DFT results

## BiSbSTe2, sheet
PBEsol results
remark: doubtful
EA: 4.40 eV

## ordered Bi2Se0.5Te2.5, Va_Bi⁰ (next to 2 Se and 4 Te) in a sheet, 20-atom cell
HSE06+D3(BJ) results
remark: doubtful: the cell, or its vacuum, may be too small for this result
calculated largest energy gap near the Fermi level: 1.330 eV
calculated energy of the lowest unoccupied state relative to the highest occupied state: 0.043 eV
total spin moment per cell: 1 μ_B
max. atomic spin moment ms: 0.182 μ_B

## Cu, film with its surfaces parallel to the (001) planes, about 11 Å thick, with Au for the outermost Cu
PBE results
calculated band gap: 0.00 eV

## WC-type NbN (P-6m2), (11-20) surface, 7.3 Å film
PW91 results
vacuum work function: 3.66 eV
experiment: NbN (phase not stated): work function = 3.92 eV

## Ga3AlN4 (Pm)
PET-OMAD-S (machine-learned potential) results
volume per atom: 11.2 Å^3/atom

## InGaSe2 (R3m), sheet, 2 layers
PBE+D3(BJ) results
remark: doubtful
valence band maximum below the vacuum level: 5.37 eV

## WFeCo2P2 (Pmn2_1)
PBEsol results
N(E) within ~0.4 eV of EF: 0.762 states/eV per atom
spin polarization near the Fermi level: -9.24 %
max. atomic spin moment ms: 1.782 μ_B

## In2GaAlO6 (R3), Zr_Al, 1 in 4
PBE results
lattice parameter along the a axis: 5.347 Å
c-axis length: 14.10 Å
mean dopant–neighbour distance over the 6 closest atoms: 2.111 Å
volumetric strain based on volume per atom: 3.785 %

## Ni3AuIn2 (I4mm), (100) surface plane, 5.8 Å film
r2SCAN results
remark: doubtful: it includes the strain energy of another functional's geometry
surface energy σ: 1.22 J/m2

## hexagonal PtPb, (10-10) surface plane, 7.5 Å film
PBEsol results
N(E) within ~0.2 eV of EF: 0.642 states/eV per atom

## ordered Ga0.5Al0.5P (Pmc2_1), (010) surface plane, 6.7 Å film
r2SCAN results
valence band maximum below the vacuum level: 5.74 eV

## clausthalite (PbSe), (110) surface plane, 19.2 Å film
LDA results
vacuum work function: 4.61 eV

## sphalerite ZnSe, (110) surface plane, 7.9 Å film
PBE results
remark: doubtful: it includes the strain energy of another functional's geometry
surface energy σ: 0.28 J/m2
experiment: surface energy = 0.6 J/m² ((110) face, fracture energy, fracture experiments)

## ZnFeTe2 (P-3m1), (11-20) surface plane, 6.3 Å film
PBEsol results
remark: doubtful
surface energy σ: 0.70 J/m2

## SnGe2 (P3m1)
PBE results
lattice parameter along the a axis: 4.290 Å
c-axis length: 10.52 Å

## Sc2Al (P6_3/mmc)
r2SCAN results
N(E) within ~0.2 eV of EF: 1.124 states/eV per atom

## Cd2ZnSe3 (I-4m2), (100) surface plane, 4.3 Å film
PBEsol results
EA: 3.83 eV

## ordered Cd0.75Hg0.25Te (P-43m)
optB88-vdW results
ω_max(Γ) of the simulation cell: 137.9 cm^-1
mixing energy relative to CdTe and HgTe in the F-43m structure: 3.189 meV/atom

## Ta2NbCN2 (Amm2), (010) surface plane, 13.7 Å film
r2SCAN results
average nearest-neighbor distance: 2.064 Å
slab thickness d between the centres of the outermost atoms: 12.87 Å
closest atom–atom distance: 1.962 Å

## 2H-WSSe
rSCAN results
remark: doubtful: it includes the strain energy of another functional's geometry
heat of formation: -0.77 eV per atom

## γ-GaSe (R3m), Va_Ga⁰ (site 1 of 2), under +2% of biaxial strain in the (0001) plane, 28-atom cell, Se-rich
PBE+D3(BJ) results
formation enthalpy: 1.55 eV

## theta-Al2O3, (100) surface plane, 5.8 Å film
HSE06 results
EA: 2.39 eV
experiment: Al2O3 (phase not stated): electron affinity = 1.92 eV

## InAlCTe (R3m)
PBEsol results
K0: 61 GPa

## Tl3Cl2I (P-6m2), (11-20) surface plane, 9.2 Å film
MACE-MPA-0 (machine-learned potential) results
surface energy σ: 0.10 J/m2